DFT results

Compound, Symmetry, Case, Theory, Result, observed
CaMgS2, R-3m, -, r2SCAN+rVV10, theoretical density 2.67 g/cm^3; energy above the convex hull of competing phases 28 meV per atom; cohesive energy 4.61 eV per atom, -
Ca122, I4/mmm, -, r2SCAN, theoretical density 5.39 g/cm^3; energy above the convex hull of competing phases 7 meV per atom; cohesive energy 4.01 eV per atom; total density of states (TDOS) at E_F 0.11 per eV per atom, -
Ti4Nb2WSb, I4/mmm, -, r2SCAN, theoretical density 8.20 g/cm^3; energy above the convex hull of competing phases 124 meV per atom; cohesive energy 5.38 eV per atom; total density of states (TDOS) at E_F 1.04 per eV per atom, -
Sc2FeIr, Fm-3m, -, r2SCAN, theoretical density 8.43 g/cm^3; cohesive energy 5.51 eV per atom; total density of states (TDOS) at E_F 0.315 per eV per atom, -
Sc5ZrN6, C2/m, -, r2SCAN, theoretical density 4.83 g/cm^3; energy above the convex hull of competing phases -8 meV per atom; cohesive energy 6.73 eV per atom; total density of states (TDOS) at E_F 0.13 per eV per atom, -
Al2SbAs, Pmm2, -, r2SCAN+rVV10, theoretical density 4.03 g/cm^3; energy above the convex hull of competing phases 32 meV per atom; cohesive energy 3.73 eV per atom, -
BaSrCdTe3, Pnma, -, r2SCAN+rVV10, theoretical density 5.55 g/cm^3; energy above the convex hull of competing phases 44 meV per atom; cohesive energy 3.69 eV per atom, -
Lu3Cu5In2O10, C2/m, -, r2SCAN, theoretical density 7.16 g/cm^3; energy above the convex hull of competing phases 46 meV per atom; cohesive energy 5.31 eV per atom, -
La2WO6, P2_12_12_1, -, r2SCAN+U, theoretical density 6.92 g/cm^3; energy above the convex hull of competing phases -44 meV per atom, -
CsBiO2, C2/c, -, r2SCAN+rVV10, theoretical density 6.61 g/cm^3; energy above the convex hull of competing phases -12 meV per atom; cohesive energy 3.74 eV per atom, -
LiBaAl3N4, P-1, -, r2SCAN+rVV10, theoretical density 4.33 g/cm^3; energy above the convex hull of competing phases 21 meV per atom; cohesive energy 5.16 eV per atom, -
ScHfSb, I4/mmm, -, r2SCAN, theoretical density 8.42 g/cm^3; energy above the convex hull of competing phases 33 meV per atom; cohesive energy 5.07 eV per atom; total density of states (TDOS) at E_F 0.92 per eV per atom, -
RbTaNb2O8, Cmcm, -, r2SCAN+rVV10, theoretical density 5.20 g/cm^3; energy above the convex hull of competing phases 11 meV per atom; cohesive energy 6.72 eV per atom, -
aluminum, P-3m1, non-spin-polarized, r2SCAN, theoretical density 2.37 g/cm^3; cohesive energy 3.49 eV per atom; total density of states (TDOS) at E_F 0.343 per eV per atom, "Al (fcc, Fm-3m): cohesive energy = 324 kJ/mol (0 K); Al (phase not stated): density = 2.7 g/cm³ (4.2 K, 99.7% purity)"
ZnBe2O3, Cmc2_1, -, r2SCAN, theoretical density 4.44 g/cm^3; energy above the convex hull of competing phases 21 meV per atom; cohesive energy 5.44 eV per atom, -
Tl2Ti2O5, C2/m, -, r2SCAN+U+rVV10, theoretical density 6.75 g/cm^3; energy above the convex hull of competing phases 45 meV per atom, -
CsTa3Se6, P-62m, -, r2SCAN, theoretical density 6.50 g/cm^3; energy above the convex hull of competing phases -27 meV per atom; cohesive energy 5.08 eV per atom; total density of states (TDOS) at E_F 0.51 per eV per atom, -
magnesium metaborate, R-3, -, r2SCAN, theoretical density 3.12 g/cm^3; cohesive energy 6.30 eV per atom, -
lead lutetium tantalate, Pnma, -, r2SCAN+rVV10, theoretical density 9.99 g/cm^3; energy above the convex hull of competing phases 12 meV per atom; cohesive energy 6.27 eV per atom, -
Sr6Pb12(OH)4S15Br2, C2/m, -, vdW-DF3-opt2, theoretical density 5.95 g/cm^3; energy above the convex hull of competing phases 22 meV per atom, -
Sr3Al2O5Te, P4/mmm, -, r2SCAN, theoretical density 5.24 g/cm^3; energy above the convex hull of competing phases 88 meV per atom; cohesive energy 5.59 eV per atom, -
ZrFe6Sn6, P6/mmm, -, r2SCAN, theoretical density 8.50 g/cm^3; cohesive energy 4.14 eV per atom; total density of states (TDOS) at E_F 0.231 per eV per atom, -
Sr5Cu2O8, I4/mmm, -, r2SCAN+U, theoretical density 5.42 g/cm^3; energy above the convex hull of competing phases 39 meV per atom, -
Cu24Al7Sn, Fm-3m, -, r2SCAN, theoretical density 7.71 g/cm^3; energy above the convex hull of competing phases 32 meV per atom; cohesive energy 3.95 eV per atom; total density of states (TDOS) at E_F 0.24 per eV per atom, -
Ba2Bi2O5, Pnma, -, r2SCAN, theoretical density 6.62 g/cm^3; energy above the convex hull of competing phases -24 meV per atom; cohesive energy 4.63 eV per atom, -
Ba11Sb4Te5, Cc, -, r2SCAN+rVV10, theoretical density 5.19 g/cm^3; energy above the convex hull of competing phases 60 meV per atom; cohesive energy 4.09 eV per atom, -
Th2CAs, Fd-3m, -, r2SCAN+rVV10, theoretical density 9.97 g/cm^3; energy above the convex hull of competing phases 7 meV per atom; cohesive energy 6.88 eV per atom; total density of states (TDOS) at E_F 0.34 per eV per atom, -
Ti5N6, P3, -, revTPSS, theoretical density 4.81 g/cm^3; total density of states (TDOS) at E_F 0.26 per eV per atom, -
Ba2ZnNiO5, Amm2, -, r2SCAN+U, theoretical density 6.03 g/cm^3; energy above the convex hull of competing phases 72 meV per atom, -
LiHfAl2, Fm-3m, -, PBEsol, theoretical density 5.79 g/cm^3; energy above the convex hull of competing phases 232 meV per atom; total density of states (TDOS) at E_F 0.66 per eV per atom, -
Ba2BeIn2Se6, Cc, -, r2SCAN+rVV10, theoretical density 4.98 g/cm^3; energy above the convex hull of competing phases 120 meV per atom; cohesive energy 4.00 eV per atom, -
skippenite (Bi2TeSe2), R-3m, -, r2SCAN+rVV10, theoretical density 7.55 g/cm^3; energy above the convex hull of competing phases 41 meV per atom; cohesive energy 2.95 eV per atom, "density = 7.94 g/cm³ (skippenite, calculated from X-ray cell)"